DFT results

GaIn3Se4 (space group I-42m, tetragonal); PBEsol; softest optical mode frequency at q = 0 (negative if unstable): -29.49 cm^-1